1. Hf3Fe4In (space group No. 166): DFT-LDA (remark: doubtful: it includes the strain energy of another functional's geometry) formation enthalpy -0.27 eV atom⁻¹
2. TiRhCoTl (space group No. 216): GGA-PBEsol formation enthalpy -0.19 eV atom⁻¹
3. MgBi2O6 (space group No. 113): SevenNet-0 (machine-learned potential) formation enthalpy -1.19 eV atom⁻¹
4. PbCd2S3 (space group No. 156): GGA-PBEsol formation enthalpy -0.49 eV atom⁻¹
5. Zr3O (space group P6322): GGA-PBEsol formation enthalpy -1.47 eV atom⁻¹
6. Nb8Te3 (space group No. 166): optPBE-vdW formation enthalpy 0.21 eV atom⁻¹
7. V3Co2Pt (space group No. 123): AM05 formation enthalpy -0.29 eV atom⁻¹
8. Hf2Mo (space group No. 12): r²SCAN formation enthalpy -0.05 eV atom⁻¹
9. Ba3ZnAlSn2 (space group No. 44): BEEF-vdW formation enthalpy -0.52 eV atom⁻¹
10. Ti4ZrSiN2 (space group P-6m2): HSE formation enthalpy -1.13 eV atom⁻¹
11. Pd3Fe7 (space group No. 12), spins ferromagnetic: DFT-LDA (remark: doubtful: it includes the strain energy of another functional's geometry) formation enthalpy 0.17 eV atom⁻¹
12. AgMnTe2 (space group No. 8): MACE-MPA-0 (machine-learned potential) (remark: doubtful) formation enthalpy -0.16 eV atom⁻¹
13. LiYbCu2P2 (space group No. 164): BEEF-vdW (remark: doubtful: differences from other cells or methods may come from unequal k-meshes, smearings or other settings) formation enthalpy -0.77 eV atom⁻¹
14. Cs2Au2HfSe4 (space group No. 21): DFT-LDA (remark: doubtful: it includes the strain energy of another functional's geometry) formation enthalpy -0.93 eV atom⁻¹
15. Hf2PtS6 (space group No. 148): SCAN (remark: doubtful: it includes the strain energy of another functional's geometry) formation enthalpy -1.30 eV atom⁻¹
16. LaC2 (space group No. 225): rSCAN formation enthalpy 1.83 eV atom⁻¹ [lab value: LaC2 (I4/mmm): formation enthalpy -17 kcal/mol, or -0.246 eV/atom (298 K)]